1. amorphous Al2O3 on an amorphous SiO2 substrate, Si atom (bonded to 3 O at 1.60 to 1.62 Å and 1 Si at 2.37 Å; 1.3 Å from the defect's centre; 4.1 Å into the amorphous SiO2 from the interface) at an O vacancy (charge 0; 3.1 Å into the amorphous SiO2 from the interface) in a stack: HSE06 ΔSCF (remark: atoms' shifts narrowly missed their lab check; one small model of the interface; the frozen core made Si's shifts 12% too large in test molecules) E_B(Si 2p, with defect) − E_B(Si 2p, same atom without defect) -0.57 eV
2. vacuum-separated Hf0.5Zr0.5O2 (100) slab containing 6 cation planes and constructed from the non-centrosymmetric orthorhombic structure (space group Pca2_1), polar axis c, Hf and Zr in alternate planes, with 2 NH3 taken up on each face per 26 Å² cell: one-shot HSE06 on r²SCAN+rVV10 orbitals and geometries (remark: not checked against measurements; sensitive to the arrangement of H; the k-mesh can miss a band edge) E_vac − E_CBM(bulk) at the negative polar face -0.50 eV
3. a free-standing (001) film of 6 cation layers cut from monoclinic (P21/c) ZrO2, 2×1 cell, bare, doped with 2 In for Zr and 1 O vacancy per 54 Å² cell, dopants in the second cation layer: r²SCAN+rVV10 (remark: not checked against measurements; the k-mesh can miss a band edge) depth of the valence band maximum below the vacuum level of the face near the dopants 6.99 eV, ionization energy at the surface far from the dopants 8.10 eV, electron affinity χ on the dopant side 3.42 eV, electron affinity (EA) at the face farther from the dopants 4.54 eV, calculated band-gap energy (counting any surface states) 3.6 eV
4. regular Hf-O bond near the HfO2(100) (orthorhombic)/SiO2 (amorphous) interface, 0.6 Å into the orthorhombic HfO2 from interface 1, total charge 0, reaction: Hf-O + H2 → Hf-H + H-O: HISS (remark: one path at one site in one model; not checked against measurements) activation energy of the forward reaction 1.63 eV, backward barrier 0.95 eV, reaction energy ΔE_r (E_FS − E_IS) 0.68 eV